{"compound": "Hg₂Cd₂S₃Te", "space_group": "P4mm", "method": "SCAN", "remark": "doubtful: it includes the strain energy of another functional's geometry", "E_f [eV/atom]": -0.3}